DFT results

r²SCAN gives one impact of a neutral 75 eV Ar atom on bare monoclinic HfO2(-111) (incident along the normal, aimed at a point 0.1 Å from the highest Hf atom, on a line that passes 1.69 Å from O at the top and 0.10 Å from Hf 0.9 Å below the top, slab at 0 K, at the moment of the greatest force on the projectile) (remark: not checked against measurements; the pseudopotentials make the closest collision's repulsion too high; one trajectory, not a mean) a potential energy (relative to the slab at rest and the projectile far away) of 62.11 eV.

r2SCAN+rVV10 predicts that wz-AlN with a cation-site Y concentration of 33.3% ((0001) film, +1% epitaxial strain, one Al$_{32}$Y$_{16}$N$_{48}$ SQS supercell) has a mean Born effective charge of Al (perpendicular to c) of 2.63 e, a mean Born effective charge of Al (along c) of 2.73 e, a mean Born effective charge of Y (perpendicular to c) of 3.17 e, a mean Born effective charge of Y (along c) of 3.38 e, a mean Born effective charge of N (perpendicular to c) of -2.81 e and a mean Born effective charge of N (along c) of -2.94 e.